Simulation summary

| crystal | space group | method | remark | energy of mixing from Ag2CdSiS4 and Au2CdSiS4 in the I-42m structure [meV/atom] |
|---|---|---|---|---|
| Ag1 Au1 Cd1 S4 Si1 | I-4, tetragonal | DFT (PBEsol) | doubtful: the cell and its end members may not have kept one structure | -0.283 |